Simulation summary

## Li₃Si [P6₃/mmc]
DFT-r2SCAN results
theoretical density: 1.32 g/cm^3
energy above the lowest-energy combination of other phases: 138 meV per atom
crystal binding energy relative to isolated atoms: 2.48 eV atom⁻¹
electronic DOS g(E_F): 0.38 per eV per atom

## CuLiTeBr₆ [R3]
r2SCAN+D4 results
theoretical density: 4.40 g/cm^3

## PbHgCa [P6₃mc]
DFT-r2SCAN results
theoretical density: 8.87 g/cm^3
energy above the lowest-energy combination of other phases: -8 meV per atom
crystal binding energy relative to isolated atoms: 2.31 eV atom⁻¹
electronic DOS g(E_F): 0.17 per eV per atom

## NbTaO₂Cl₄ [P1̄]
r2SCAN+rVV10 results
theoretical density: 4.66 g/cm^3
energy above the lowest-energy combination of other phases: 30 meV per atom
crystal binding energy relative to isolated atoms: 5.40 eV atom⁻¹

## SnHg₂Dy₂ [P4/mbm]
DFT-r2SCAN results
theoretical density: 11.09 g/cm^3
electronic DOS g(E_F): 0.376 per eV per atom

## cubic perovskite OsBaO₃
DFT-r2SCAN results
theoretical density: 9.54 g/cm^3
energy above the lowest-energy combination of other phases: 92 meV per atom
crystal binding energy relative to isolated atoms: 5.64 eV atom⁻¹
electronic DOS g(E_F): 0.31 per eV per atom

## ordered HfBr₀.₅Cl₀.₅ [R3m]
DFT-PBE results
theoretical density: 7.46 g/cm^3
energy above the lowest-energy combination of other phases: 4 meV per atom
crystal binding energy relative to isolated atoms: 5.02 eV atom⁻¹
electronic DOS g(E_F): 0.16 per eV per atom

## Sc₂YSe₃Cl₃ [Pmmn]
r2SCAN+rVV10 results
theoretical density: 3.69 g/cm^3
energy above the lowest-energy combination of other phases: 39 meV per atom
crystal binding energy relative to isolated atoms: 5.01 eV atom⁻¹

## monoclinic tungsten(IV) oxide
rev-vdW-DF2 results
theoretical density: 10.66 g/cm^3
energy above the lowest-energy combination of other phases: -9 meV per atom
electronic DOS g(E_F): 0.15 per eV per atom
measured: density = 10.8 g/cm³

## W₂KO₆ [Fm3̄m]
DFT-r2SCAN results
theoretical density: 7.27 g/cm^3
energy above the lowest-energy combination of other phases: 30 meV per atom
crystal binding energy relative to isolated atoms: 6.10 eV atom⁻¹
electronic DOS g(E_F): 0.15 per eV per atom

## LiNi2Sn2 [P-6m2]
DFT-PBEsol results
theoretical density: 8.01 g/cm^3
electronic DOS g(E_F): 0.43 per eV per atom

## Li3(NO2)(NO3)2 [P1]
r2SCAN+D4 results
theoretical density: 2.22 g/cm^3

## molybdenum oxide tetrachloride [P1̄]
r2SCAN+D4 results
theoretical density: 2.91 g/cm^3
energy above the lowest-energy combination of other phases: -26 meV per atom

## Ti₂DyNaO₆ [R3]
DFT-PBEsol results
theoretical density: 5.63 g/cm^3

## MgTh₂Si₂ [P4/mbm]
DFT-PBEsol results
theoretical density: 7.93 g/cm^3
electronic DOS g(E_F): 0.70 per eV per atom

## Ra2BaF6 [P-3m1]
DFT-r2SCAN results
theoretical density: 6.15 g/cm^3
energy above the lowest-energy combination of other phases: 3 meV per atom
crystal binding energy relative to isolated atoms: 5.24 eV atom⁻¹

## La₆TeO₁₂ [R3̄]
DFT-r2SCAN results
theoretical density: 6.23 g/cm^3
crystal binding energy relative to isolated atoms: 6.43 eV atom⁻¹

## ordered Hg₀.₅Cd₀.₅ [P6/mmm]
r2SCAN+rVV10 results
theoretical density: 10.71 g/cm^3
energy above the lowest-energy combination of other phases: 48 meV per atom
crystal binding energy relative to isolated atoms: 1.00 eV atom⁻¹
electronic DOS g(E_F): 0.30 per eV per atom

## ThGe [Fm3̄m]
r2SCAN+rVV10 results
theoretical density: 9.04 g/cm^3
energy above the lowest-energy combination of other phases: -134 meV per atom
crystal binding energy relative to isolated atoms: 6.11 eV atom⁻¹
electronic DOS g(E_F): 0.24 per eV per atom
measured: density = 9.17 g/cm³ (theoretical)

## Cr2Ti2CN3 [P4/mmm]
DFT-r2SCAN results
theoretical density: 5.69 g/cm^3
crystal binding energy relative to isolated atoms: 5.94 eV atom⁻¹
electronic DOS g(E_F): 0.193 per eV per atom

## Sn₄La₂Li [Amm2]
DFT-r2SCAN results
theoretical density: 6.57 g/cm^3
energy above the lowest-energy combination of other phases: -12 meV per atom
crystal binding energy relative to isolated atoms: 3.94 eV atom⁻¹
electronic DOS g(E_F): 0.25 per eV per atom

## MoV₄O₁₃ [Pm]
DFT-r2SCAN results
theoretical density: 3.61 g/cm^3
energy above the lowest-energy combination of other phases: 20 meV per atom
crystal binding energy relative to isolated atoms: 5.77 eV atom⁻¹

## A15 Nb3Al [Pm-3n]
DFT-r2SCAN results
theoretical density: 7.30 g/cm^3
energy above the lowest-energy combination of other phases: 37 meV per atom
electronic DOS g(E_F): 1.66 per eV per atom
measured: density = 7.29 g/cm³

## AlZn₃PS₃ [R3m]
DFT-PBE results
theoretical density: 3.57 g/cm^3
energy above the lowest-energy combination of other phases: 14 meV per atom
crystal binding energy relative to isolated atoms: 3.19 eV atom⁻¹